Computed values

cubic Al6 B1 Ga1 N8 (space group F-43m, no. 216), neutral boron-on-nitrogen antisite (BN) (next to 1 B), cell size N_atoms = 32 by r2SCAN -> average outward movement of the atoms coordinating the defect site 0.133 angstrom, largest displacement of a host atom 0.140 angstrom